DFT results

- ScTaN2 [P63/mmc], (11-20) surface, 7.6 Å film: PBEsol electronic density of states near the Fermi level (within about 0.2 eV) 0.382 states/eV per atom
- VW$_5$Mo$_6$ [Immm], (001) surface, 19.9 Å film: r²SCAN (remark: doubtful) electronic density of states near the Fermi level (within about 0.2 eV) 0.582 states/eV per atom
- 1T-TiSSe: r²SCAN+D3(BJ) electronic density of states near the Fermi level (within about 0.2 eV) 0.165 states/eV per atom, mean Fermi speed 2.826 10⁵ m/s
- Ti5Ru3 [P4/mmm], (110) surface, 6.5 Å film: HSE06 electronic density of states near the Fermi level (within about 0.2 eV) 0.521 states/eV per atom
- BaRu$_2$O$_6$ [Pbam], (100) surface, 6.0 Å film: HSE06 electronic density of states near the Fermi level (within about 0.2 eV) 0.224 states/eV per atom
- Bi$_2$SbTe [R$\bar{3}$m], (10$\bar{1}$0) surface, 8.0 Å film: PBEsol (remark: doubtful) electronic density of states near the Fermi level (within about 0.2 eV) 0.489 states/eV per atom
- CaMg3 [P63/mmc], (10-11) surface, 15.7 Å film: MS-PBEl electronic density of states near the Fermi level (within about 0.2 eV) 0.610 states/eV per atom
- NiAs-type CoS [P63/mmc], (10-10) surface, 8.6 Å film: HISS electronic density of states near the Fermi level (within about 0.2 eV) 0.379 states/eV per atom